MgMnSc4Se8 (F-43m) by PBE+U -> net spin moment 0.36 Bohr magnetons per atom